Crystal  Case  Theory  Remark  Enthalpy relative to the separated reactants at 298 K [kJ mol⁻¹]
intermediate of the gas-phase ligand exchange Rh(hfac)(CO)2 + BH3 → RhH(CO)2 + BH2OC(CF3)(CHC(CF3)(O))  singlet, with both the old and the new bonds; hfac: hexafluoroacetylacetonate  ωB97M-V//ωB97X-D3(BJ)  not checked against measurements  -57.2
an intermediate of the gas-phase reaction Ru(C2H5)Cp(CO)2 + Si(NH2)(OSiH3)3 → Ru(NHSi(OSiH3)3)Cp(CO)2 + C2H6  singlet, in which the incoming O or N is bound to a CO's carbon; second reactant: a molecular model of an amino group on oxide; surface modeled: silicon oxynitride  PBE0-D3(BJ)//ωB97X-D3(BJ)  not checked against measurements  27.9
encounter complex in the gas-phase protolytic reaction of MoI4 with HCOOH yielding Mo(HCOO)I3 and HI  triplet  r2SCAN-D4//ωB97X-D3(BJ)  not checked against measurements  -42.0
reactant complex of the gas-phase abstraction Pt(CH3)2(cod) + Br → Pt(CH2)(CH3)(cod) + HBr  doublet; cod: 1,5-cyclooctadiene  ωB97M-V//ωB97X-D3(BJ)  not checked against measurements  -97.6
product complex of the gas-phase ligand exchange Cu(P(CH3)3)(acac) + AlCl3 → Cu(P(CH3)3)Cl + Al(acac)Cl2  singlet; acac: acetylacetonate  PBE0-D3(BJ)//ωB97X-D3(BJ)  not checked against measurements  -233.0
reactant complex of the gas-phase protolysis Al(CH3CH(CH3)O)(CH3)2 + CH3SH → Al(CH3CH(CH3)O)(CH3S)(CH3) + CH4  singlet  r2SCAN-D4//ωB97X-D3(BJ)  not checked against measurements  -58.4
reactant complex of the gas-phase abstraction Ti(N(CH3)2)2Cl2 + NH2 → Ti(CH3NCH2)(N(CH3)2)Cl2 + NH3  doublet  PBE0-D3(BJ)//ωB97X-D3(BJ)  not checked against measurements  -44.2
product complex (PC) for the ligand exchange WBr5(g) + Al(CH3)2Cl(g) → WBr4Cl(g) + Al(CH3)2Br(g)  doublet  PW6B95-D3(BJ)//ωB97X-D3(BJ)  not checked against measurements; strong spin-orbit coupling is left out  -101.0
W(OH)F5···SiF(OSiH3)3 product complex formed from WF6 and Si(OH)(OSiH3)3 in the gas phase  singlet; second reactant: a molecular model of a lone silanol; surface modeled: silica  r2SCAN-D4//ωB97X-D3(BJ)  not checked against measurements  -64.1
the reactant complex of the gas-phase ligand exchange NbHCl4 + AlH3 → NbH2Cl3 + AlH2Cl  singlet  r2SCAN-D4//ωB97X-D3(BJ)  not checked against measurements  -113.0
prereactive complex in the gas-phase abstraction reaction of Ta(CH3O)5 with NH2 forming Ta(CH3O)4(HCHO) and NH3  doublet  PBE0-D3(BJ)//ωB97X-D3(BJ)  not checked against measurements  -56.5
product complex of the gas-phase ligand exchange PtH(MeCp)(CH3)2 + AlH3 → PtH2(MeCp)(CH3) + AlH2(CH3)  singlet  ωB97M-V//ωB97X-D3(BJ)  not checked against measurements  -119.3
product complex of the gas-phase protolysis Rh(hfac)(CO)2 + HI → RhI(CO)2 + Hhfac  singlet; Hhfac: hexafluoroacetylacetone (enol), hfac: hexafluoroacetylacetonate  r2SCAN-D4//ωB97X-D3(BJ)  not checked against measurements  -30.2
product complex (PC) for the ligand exchange InH2F(g) + BH3(g) → InH3(g) + BH2F(g)  singlet  ωB97M-V//ωB97X-D3(BJ)  not checked against measurements  -126.1
the reactant complex of the gas-phase abstraction SiH(N(CH3)2)3 + Cl → SiH(N(CH2)(CH3))(N(CH3)2)2 + HCl  doublet  ωB97M-V//ωB97X-D3(BJ)  not checked against measurements  -85.7
reactant complex of the gas-phase protolysis Sb(N(CH3)2)3 + CH3OH → Sb(N(CH3)2)2(CH3O) + HN(CH3)2  singlet  r2SCAN-D4//ωB97X-D3(BJ)  not checked against measurements  -28.4
reactant complex (RC) for Al(CH3)2Cl + (CH3)2NNH2 → Al(CH3N(CH3)NH)(CH3)Cl + CH4 (protolysis, gas phase)  singlet  r2SCAN-D4//ωB97X-D3(BJ)  not checked against measurements  -133.6
the reactant complex of the gas-phase abstraction Cu(P(CH3)3)(acac) + O → Cu(CH3C(O)CHC(CH2)O)(P(CH3)3) + OH  triplet; acac: acetylacetonate  PW6B95-D3(BJ)//ωB97X-D3(BJ)  not checked against measurements  -166.5
pre-reactive complex of WOF4 and HF in their gas-phase addition to form W(OH)F5  singlet  PBE0-D3(BJ)//ωB97X-D3(BJ)  not checked against measurements  -32.9
reactant complex of the gas-phase protolysis Sc(N(CH3)2)3 + HI → Sc(N(CH3)2)2I + HN(CH3)2  singlet  PBE0-D3(BJ)//ωB97X-D3(BJ)  not checked against measurements  -41.5
the product complex of the gas-phase abstraction Ti(N(CH3)2)2Cl2 + OH → Ti(CH3NCH2)(N(CH3)2)Cl2 + H2O  doublet  r2SCAN-D4//ωB97X-D3(BJ)  not checked against measurements  -198.0
product complex of the gas-phase ligand exchange Co(tmeda)Cl2 + Al(C2H5)3 → Co(tmeda)(C2H5)Cl + Al(C2H5)2Cl  quartet; tmeda: tetramethylethylenediamine  PW6B95-D3(BJ)//ωB97X-D3(BJ)  not checked against measurements  -99.3
pre-reactive complex for gas-phase ligand exchange between TiHI3 and BH3 to form TiH2I2 and BH2I  singlet  r2SCAN-D4//ωB97X-D3(BJ)  not checked against measurements  -216.0
intermediate of the gas-phase ligand exchange Sc(Me-amd)3 + BH3 → ScH(Me-amd)2 + BH2N(C(CH3)(NCH3))(CH3)  singlet, with both the old and the new bonds; Me-amd: N,N'-dimethylacetamidinate  r2SCAN-D4//ωB97X-D3(BJ)  not checked against measurements  -198.9
post-reaction complex of the gas-phase protolysis Al(N(CH3)2)3 + N2H4 → Al(N(CH3)2)2(NH2NH) + HN(CH3)2  singlet  r2SCAN-D4//ωB97X-D3(BJ)  not checked against measurements  -116.1
reactant complex of the gas-phase oxidative addition Ru(chd)(CO)2 + HBr → RuH(chd)Br(CO)2  singlet; chd: 1,3-cyclohexadiene  r2SCAN-D4//ωB97X-D3(BJ)  not checked against measurements  -46.2
intermediate of the gas-phase ligand exchange Ru(CH2CHCH2)2(cod) + Al(CH3)3 → Ru(CH2CHCH2)(CH3)(cod) + Al(CH2CHCH2)(CH3)2  singlet, with both the old and the new bonds; cod: 1,5-cyclooctadiene  ωB97M-V//ωB97X-D3(BJ)  not checked against measurements  40.7
intermediate in the gas-phase protonolysis reaction PtF6 + HCl → PtClF5 + HF  triplet, whose only reacting bonds are the old Pt-F and the new H-F  PW6B95-D3(BJ)//ωB97X-D3(BJ)  not checked against measurements; strong spin-orbit coupling is left out  -67.3
encounter complex in the gas-phase protolytic reaction of Nb(OH)2F3 with H2O yielding Nb(OH)3F2 and HF  singlet  r2SCAN-D4//ωB97X-D3(BJ)  not checked against measurements  -66.0
the product complex of the gas-phase ligand exchange NbF5 + GeH4 → NbHF4 + GeH3F  singlet  PW6B95-D3(BJ)//ωB97X-D3(BJ)  not checked against measurements  61.1
reactant complex of the gas-phase oxidative addition Cu(hfac) + NH3 → CuH(hfac)(NH2)  singlet; hfac: hexafluoroacetylacetonate  PBE0-D3(BJ)//ωB97X-D3(BJ)  not checked against measurements  -131.3
encounter complex in the gas-phase protolytic reaction of CuCl with CH3CH2OH yielding Cu(CH3CH2O) and HCl  singlet  r2SCAN-D4//ωB97X-D3(BJ)  not checked against measurements  -142.0